Calculated properties

When a shorted capacitor of wurtzite Al0.67Sc0.33N (0001) on Pt(111) and under Hf-ended HfN(111) (8 cation planes thick, ordered alloy with zigzag chains of the rarer cation, fcc Pt and rock-salt HfN strained to fit the film, abrupt single-domain model) is calculated with r2SCAN+rVV10 (remark: not checked against measurements), the lower principal strain of the bottom electrode to fit the film (positive if tensile) is 1.3 %, the higher principal strain of the bottom electrode to fit the film (positive if tensile) is 1.8 %, the lower principal strain of the top electrode to fit the film (positive if tensile) is 2.0 % and the higher principal strain of the top electrode to fit the film (positive if tensile) is 2.5 %.